formula & symmetry & case & functional & result \\
\hline
Ba2SrIn & P4/mmm & - & r2SCAN+SOC & DOS within ~0.2 eV of E$_{F}$ 0.845 states/eV per atom; average Fermi velocity 3.014 10⁵ m/s \\
AgAuCa$_{2}$Te$_{6}$Y$_{2}$ & Amm2, orthorhombic & - & BEEF-vdW & formation energy per atom -1.13 eV atom⁻¹ \\
ScCoMnGe2 & F222 & - & PBEsol & mean atomic volume 14.8 Å^3/atom \\
GdO$_{2}$Sc & R$\bar{3}$m, rhombohedral & at p = 12 GPa & r2SCAN & lowest optical phonon frequency at Γ (imaginary shown as negative) 129.8 cm-1 \\
Cd$_{6}$SSe$_{4}$Te & P3m1, trigonal & - & r2SCAN & harmonic average of the effective mass of holes over crystal directions 0.313 mₑ \\
AuCuCl6 & R-3 & - & r2SCAN & lowest optical phonon frequency at Γ (imaginary shown as negative) 89.09 cm-1 \\
Cs2LiTlCl6 & Fm-3m & +0.5% biaxial strain in the (001) plane & AM05 & calculated smallest valence-to-conduction band gap at the same k-point 1.598 eV \\
AuK$_{3}$SSe & R3c, rhombohedral & - & TPSSh & calculated smallest valence-to-conduction band gap at the same k-point 3.324 eV \\